With r²SCAN+rVV10 with HSE06 band edges, we obtain for the PtS₂/PtTeS vdW heterojunction (remark: this method failed a lab check: barrier for holes) a hole barrier from the lower sheet into the upper of 0.469 eV. Calculations on the GaSe/HfS₂ vdW heterojunction with r²SCAN+rVV10 with HSE06 band edges (remark: this method failed a lab check: barrier for holes) yield a hole barrier from the lower sheet into the upper of -0.533 eV.